Calculated properties

| Formula | Case | Method | Remark | Result |
|---|---|---|---|---|
| In-Ga-O in the amorphous phase (In:Ga at. ratio 1:5) | Ga atom (bonded to 5 O; 2.48 Å from the defect) at an O vacancy holding one H (charge -1; as H on metal; the missing O was bonded to 4 Ga; nearest metals Ga at 1.4 Å, Ga at 1.8 Å, Ga at 2.3 Å, Ga at 2.5 Å and Ga at 3.3 Å) | HSE06 on r2SCAN geometries | such values missed their lab check; a learned potential made the glass; it may ionize in a larger cell; metals trap two of the electrons, and in HSE06 such forms are almost never as stable as charge +1 | ⁷¹Ga quadrupolar coupling constant C_Q -15.6 MHz |
| In-Ga-O in the amorphous phase (In:Ga at. ratio 1:1) | Ga atom (bonded to 4 O; 3.20 Å from the defect) at an O vacancy holding one H (charge -1; as H on metal; the missing O was bonded to 2 In and 1 Ga; nearest metals Ga at 1.5 Å, In at 1.8 Å, In at 2.3 Å, Ga at 3.0 Å and Ga at 3.3 Å) | r²SCAN | such values missed their lab check; a learned potential made the glass; it may ionize in a larger cell; metals trap two of the electrons, and in HSE06 such forms are almost never as stable as charge +1 | ⁷¹Ga quadrupolar coupling constant C_Q 23.2 MHz; electric-field-gradient (EFG) asymmetry η 0.32 |
| amorphous In-Ga-Zn oxide (In:Ga:Zn = 2:3:1) | Ga atom (bonded to 5 O; 3.90 Å from the defect) at interstitial H (charge -1; as H on metal; nearest metals Ga at 1.9 Å, Ga at 2.0 Å, In at 2.0 Å, Zn at 2.6 Å and In at 3.3 Å) | r²SCAN | such values missed their lab check; a learned potential made the glass; usually not the lowest form at this charge | ⁷¹Ga quadrupolar coupling constant C_Q 19.9 MHz; electric-field-gradient (EFG) asymmetry η 0.75 |
| In-Ga-O in the amorphous phase (In:Ga at. ratio 2:1) | Ga atom (bonded to 4 O; to 5 O without the defect; 4.00 Å from the defect) at an O vacancy (charge 0; the missing O was bonded to 2 In and 1 Ga; nearest metals In at 1.7 Å, In at 1.9 Å, Ga at 2.0 Å, In at 3.6 Å and In at 3.8 Å) | r²SCAN | such values missed their lab check; a learned potential made the glass | ⁷¹Ga quadrupolar coupling constant C_Q 22.4 MHz; electric-field-gradient (EFG) asymmetry η 0.14 |
| amorphous phase of In-Ga-Zn-O with 1:3:2 cation stoichiometry | Ga atom (bonded to 4 O at 1.84 to 1.91 Å), defect-free, quenched sample 8 | r2SCAN with semicore states | such values missed their lab check; a learned potential made the glass | ⁷¹Ga quadrupolar coupling constant C_Q 19.7 MHz |
| In-Ga-O in the amorphous phase (In:Ga at. ratio 1:2) | Ga atom (bonded to 4 O; to 5 O without the defect; 2.47 Å from the defect) at interstitial H (charge -1; as a hydroxyl; nearest metals Ga at 2.4 Å, Ga at 2.5 Å, Ga at 2.5 Å, In at 2.9 Å and Ga at 3.2 Å) | LAK on r2SCAN geometries | such values missed their lab check; a learned potential made the glass; metals trap two of the electrons, and in HSE06 such forms are almost never as stable as charge +1; the sign means little, as η is near 1 | ⁷¹Ga quadrupolar coupling constant C_Q 16.7 MHz |
| amorphous Ga2O3 | Ga atom (bonded to 4 O; 3.99 Å from the defect) at interstitial H (charge +1; as a hydroxyl; nearest metals Ga at 2.3 Å, Ga at 2.6 Å, Ga at 2.7 Å, Ga at 2.7 Å and Ga at 2.9 Å) | HSE06 on r2SCAN geometries | such values missed their lab check; a learned potential made the glass | ⁷¹Ga quadrupolar coupling constant C_Q 7.7 MHz |
| amorphous In-Ga-Zn oxide (In:Ga:Zn = 1:4:1) | Ga atom (bonded to 5 O at 1.87 to 2.06 Å), defect-free, quenched sample 6 | r2SCAN with semicore states | such values missed their lab check; a learned potential made the glass | ⁷¹Ga quadrupolar coupling constant C_Q -12.6 MHz |
| amorphous phase of In-Ga-Zn-O with 3:2:1 cation stoichiometry | Ga atom (bonded to 5 O; 3.08 Å from the defect) at interstitial H (charge +1; as a hydroxyl; nearest metals Ga at 2.4 Å, Zn at 2.5 Å, Ga at 2.8 Å, Zn at 2.9 Å and Ga at 3.1 Å) | HSE06 on r2SCAN geometries | such values missed their lab check; a learned potential made the glass | ⁷¹Ga quadrupolar coupling constant C_Q 6.0 MHz |
| Ga-Zn-O in the amorphous phase (Ga:Zn at. ratio 1:1) | Ga atom (bonded to 5 O; 3.31 Å from the defect) at interstitial H (charge -1; as a hydroxyl; nearest metals Zn at 2.3 Å, Zn at 2.5 Å, Zn at 2.6 Å, Zn at 2.6 Å and Ga at 2.8 Å) | r²SCAN | such values missed their lab check; a learned potential made the glass; metals trap two of the electrons | ⁷¹Ga quadrupolar coupling constant C_Q 10.5 MHz; electric-field-gradient (EFG) asymmetry η 0.42 |
| amorphous phase of In-Ga-Zn-O with 2:1:1 cation stoichiometry | Ga atom (bonded to 4 O; 2.84 Å from the defect) at interstitial H (charge -1; as H on metal; nearest metals Ga at 1.6 Å, In at 2.6 Å, Ga at 2.7 Å, Zn at 2.7 Å and Ga at 2.8 Å) | LAK on r2SCAN geometries | such values missed their lab check; a learned potential made the glass; usually not the lowest form at this charge | ⁷¹Ga quadrupolar coupling constant C_Q -19.1 MHz |
| Ga-Zn-O in the amorphous phase (Ga:Zn at. ratio 2:1) | Ga atom (bonded to 4 O; 3.81 Å from the defect) at interstitial H (charge +1; as a hydroxyl; nearest metals Ga at 2.3 Å, Ga at 2.4 Å, Ga at 2.6 Å, Zn at 2.6 Å and Zn at 3.0 Å) | HSE06 on r2SCAN geometries | such values missed their lab check; a learned potential made the glass | ⁷¹Ga quadrupolar coupling constant C_Q 20.0 MHz |